First-principles data

compound & symmetry & system & theory & result \\
\hline
reaction cyclo[C(CH3)N(CH3)SiN(CH3)]* → SiN(C(CH3)(NCH3))(CH3)* on Ni/Si-terminated NiSi(010) (axes b < a < c) & - & - & rev-vdW-DF2 & Si-N distance in the transition state (breaking bond) 2.65 Å; magnitude of the transition state's imaginary frequency (rigid slab) 102 cm-1; net Bader charge on the adsorbate in the transition state -1.04 e; zero-point correction to the forward barrier -0.02 eV \\
ordered Mg0.75Cd0.25Te & P-43m & Y on the Cd site, chemically ordered alloy & DD-RSH-CAM & distance from the Y atom to its nearest neighbour, Te (charge 0) 2.93 Å; displacement of the Y atom from the lattice site (charge 0) 0.46 Å \\